DFT results

We ran scalar-relativistic CCSD(T) on a neutral B atom interacting with a neutral Sc atom in vacuum (lowest electronic state found, relative to the separate atoms) (remark: not checked against measurements) and found that its potential energy of interaction with the atoms 0.1 Å apart is 7852.0 eV, its potential energy of interaction with the atoms 0.125 Å apart is 5528.1 eV, its potential energy of interaction with the atoms 0.15 Å apart is 4096.0 eV, its potential energy of interaction with the atoms 0.2 Å apart is 2453.5 eV, its potential energy of interaction with the atoms 0.25 Å apart is 1560.9 eV and its potential energy of interaction with the atoms 0.3 Å apart is 1035.6 eV.
We ran scalar-relativistic MP2 on a neutral Se atom interacting with a neutral Xe atom in vacuum (lowest electronic state found, relative to the separate atoms) (remark: not checked against measurements) and found that its potential energy of interaction with the atoms 0.8 Å apart is 555.0 eV, its potential energy of interaction with the atoms 0.9 Å apart is 346.7 eV, its potential energy of interaction with the atoms 1 Å apart is 225.4 eV, its potential energy of interaction with the atoms 1.1 Å apart is 151.4 eV, its potential energy of interaction with the atoms 1.2 Å apart is 103.4 eV and its potential energy of interaction with the atoms 1.3 Å apart is 70.87 eV.
When a neutral Li atom interacting with a neutral Ba atom in vacuum (lowest electronic state found, relative to the separate atoms) is calculated with scalar-relativistic CCSD(T) (remark: not checked against measurements), the potential energy of interaction with the atoms 2.6 Å apart is 0.730 eV, the potential energy of interaction with the atoms 2.8 Å apart is 0.379 eV and the potential energy of interaction with the atoms 3 Å apart is 0.054 eV.
When an isolated pair of neutral Ni and Rh atoms (lowest electronic state found, relative to the separate atoms) is calculated with scalar-relativistic MP2 (remark: not checked against measurements; far from CCSD(T), as second order isn't enough), the potential energy of interaction with the atoms 1.4 Å apart is 13.07 eV, the potential energy of interaction with the atoms 1.5 Å apart is 6.030 eV and the potential energy of interaction with the atoms 1.6 Å apart is 1.502 eV.
We ran scalar-relativistic PBE0 on a neutral Kr atom interacting with a neutral Au atom in vacuum (lowest electronic state found, relative to the separate atoms) (remark: not checked against measurements) and found that its potential energy of interaction with the atoms 1.4 Å apart is 41.42 eV, its potential energy of interaction with the atoms 1.5 Å apart is 27.13 eV, its potential energy of interaction with the atoms 1.6 Å apart is 17.74 eV, its potential energy of interaction with the atoms 1.8 Å apart is 7.526 eV, its potential energy of interaction with the atoms 2 Å apart is 3.178 eV and its potential energy of interaction with the atoms 2.2 Å apart is 1.359 eV.
We ran scalar-relativistic r2SCAN on a neutral F atom interacting with a neutral Fe atom in vacuum (lowest electronic state found, relative to the separate atoms) (remark: not checked against measurements) and found that its potential energy of interaction with the atoms 1.5 Å apart is -3.800 eV.
We ran scalar-relativistic PBE0 on a neutral Ne atom interacting with a neutral Hf atom in vacuum (lowest electronic state found, relative to the separate atoms) (remark: not checked against measurements; lacks spin-orbit coupling, which matters here) and found that its potential energy of interaction with the atoms 2.4 Å apart is 0.455 eV, its potential energy of interaction with the atoms 2.6 Å apart is 0.290 eV, its potential energy of interaction with the atoms 2.8 Å apart is 0.179 eV, its potential energy of interaction with the atoms 3 Å apart is 0.106 eV and its potential energy of interaction with the atoms 3.25 Å apart is 0.051 eV.
We ran scalar-relativistic MP2 on a neutral O atom interacting with a neutral Lu atom in vacuum (lowest electronic state found, relative to the separate atoms) (remark: not checked against measurements) and found that its potential energy of interaction with the atoms 1.1 Å apart is 21.91 eV, its potential energy of interaction with the atoms 1.2 Å apart is 10.08 eV, its potential energy of interaction with the atoms 1.3 Å apart is 2.549 eV, its potential energy of interaction with the atoms 1.4 Å apart is -2.236 eV and its potential energy of interaction with the atoms 1.5 Å apart is -5.136 eV.
When a neutral Ne atom interacting with a neutral Fe atom in vacuum (lowest electronic state found, relative to the separate atoms) is calculated with scalar-relativistic MP2 (remark: not checked against measurements), the potential energy of interaction with the atoms 1.6 Å apart is 3.292 eV, the potential energy of interaction with the atoms 1.8 Å apart is 1.707 eV, the potential energy of interaction with the atoms 2 Å apart is 0.999 eV, the potential energy of interaction with the atoms 2.2 Å apart is 0.608 eV, the potential energy of interaction with the atoms 2.4 Å apart is 0.369 eV and the potential energy of interaction with the atoms 2.6 Å apart is 0.221 eV.
We ran scalar-relativistic PBE0 on an isolated pair of neutral Y and Bi atoms (lowest electronic state found, relative to the separate atoms) (remark: not checked against measurements; lacks spin-orbit coupling, which matters here) and found that its potential energy of interaction with the atoms 1.8 Å apart is 13.40 eV, its potential energy of interaction with the atoms 2 Å apart is 4.934 eV, its potential energy of interaction with the atoms 2.2 Å apart is 0.617 eV, its potential energy of interaction with the atoms 2.4 Å apart is -1.348 eV and its potential energy of interaction with the atoms 2.6 Å apart is -1.994 eV.
When a neutral Cr atom interacting with a neutral Mn atom in vacuum (lowest electronic state found, relative to the separate atoms) is calculated with scalar-relativistic CCSD(T) (remark: not checked against measurements), the potential energy of interaction with the atoms 1.2 Å apart is 15.21 eV, the potential energy of interaction with the atoms 1.5 Å apart is 2.844 eV, the potential energy of interaction with the atoms 1.6 Å apart is 2.127 eV, the potential energy of interaction with the atoms 1.8 Å apart is 1.125 eV, the potential energy of interaction with the atoms 2 Å apart is 0.455 eV and the potential energy of interaction with the atoms 2.2 Å apart is -0.012 eV.
We ran scalar-relativistic r2SCAN on a neutral Ga atom interacting with a neutral Ir atom in vacuum (lowest electronic state found, relative to the separate atoms) (remark: not checked against measurements) and found that its potential energy of interaction with the atoms 0.8 Å apart is 472.4 eV and its potential energy of interaction with the atoms 0.9 Å apart is 285.6 eV.
We ran scalar-relativistic Hartree-Fock on a neutral N atom interacting with a neutral Re atom in vacuum (lowest electronic state found, relative to the separate atoms) (remark: not checked against measurements) and found that its potential energy of interaction with the atoms 0.5 Å apart is 786.3 eV, its potential energy of interaction with the atoms 0.6 Å apart is 434.5 eV and its potential energy of interaction with the atoms 0.7 Å apart is 245.6 eV.
When a neutral Si atom interacting with a neutral Mo atom in vacuum (lowest electronic state found, relative to the separate atoms) is calculated with scalar-relativistic r2SCAN (remark: not checked against measurements), the potential energy of interaction with the atoms 1.8 Å apart is 0.221 eV, the potential energy of interaction with the atoms 2 Å apart is -1.625 eV and the potential energy of interaction with the atoms 2.2 Å apart is -2.083 eV.
When an isolated pair of neutral Al and Ni atoms (lowest electronic state found, relative to the separate atoms) is calculated with scalar-relativistic CCSD(T) (remark: not checked against measurements; less sure, as one determinant describes the pair poorly), the potential energy of interaction with the atoms 0.9 Å apart is 87.27 eV.
When a neutral Ar atom interacting with a neutral Ru atom in vacuum (lowest electronic state found, relative to the separate atoms) is calculated with scalar-relativistic Hartree-Fock (remark: not checked against measurements), the potential energy of interaction with the atoms 0.25 Å apart is 8462.7 eV, the potential energy of interaction with the atoms 0.3 Å apart is 5617.3 eV, the potential energy of interaction with the atoms 0.35 Å apart is 3899.0 eV, the potential energy of interaction with the atoms 0.4 Å apart is 2708.1 eV, the potential energy of interaction with the atoms 0.45 Å apart is 1940.5 eV and the potential energy of interaction with the atoms 0.5 Å apart is 1431.2 eV.